Within rev-vdW-DF2, cyclo-C(CHCH)CHCHCHCH adsorbed on Rh(100) is found to have a q_Bader(ads) of -0.41 e, a ΔΦ_ads at an area of 1.16 nm² per adsorbate of -0.83 eV and a highest harmonic vibrational frequency of the adsorbate of 3083 cm^-1.